Within r²SCAN+rVV10, HgCdTe2 (F-43m, no. 216) is found to have a density of 6.80 g/cm³, an energy above competing phases of 4 meV/atom and a cohesive energy of 2.10 eV/atom. Within DFT-r2SCAN, CsPt9AgGeAs2 (Amm2) is found to have a density of 13.92 g/cm³, an energy above competing phases of 16 meV/atom, a cohesive energy of 4.91 eV/atom and a states at Fermi level of 0.41 per eV per atom.